When the (210) surface of BiAl2S4 in P4/nnc is calculated with r²SCAN, the surface energy per unit area is 0.4 J/m².

We ran HSE06 on monoclinic YHg$_{8}$Cd$_{7}$O$_{16}$ in #12 and found that its calculated band-gap energy is 0.0 eV.

We ran r2SCAN+rVV10 on the (01-12) surface of Ba3SeO6 in R-3 and found that its surface energy per unit area is 0.9 J/m².

When rhombohedral ZrTaC$_{2}$(10$\bar{1}$4) surface in #166 is calculated with r²SCAN (remark: on (10−14), O next to Zr, H to C and Zr), the r2SCAN E$_{act}$ for H$_{2}$O_ads dissociation is 0.36 eV and the TS energy for H$_{2}$O bond scission calculated with the r2SCAN meta-GGA is -0.363 eV.

We ran r²SCAN on monoclinic Ba$_{2}$Cd(BO$_{3}$)$_{2}$ in #12 and found that its depth of the hole polaron level is 1.84 eV and its self-trapping energy of the hole polaron is 0.644 eV.

When a neutral Se monovacancy (VSe) in orthorhombic Ba$_{2}$BiInSe$_{5}$ in #36 is calculated with r2SCAN+rVV10, the net moment change per monovacancy (ΔM$_{vac}$) is 0.00 μB.

When orthorhombic Ag$_{2}$CdSiS$_{4}$ in #31 is calculated with r2SCAN+rVV10, the mass per unit volume is 4.60 g/cm3, the energy above the lowest-energy combination of other phases is -7 meV/atom and the cohesive energy (E$_{coh}$) is 3.66 eV/atom.

We ran r²SCAN on the (011) surface of Hf2TiN2 in Immm and found that its work function φ is 3.4 eV.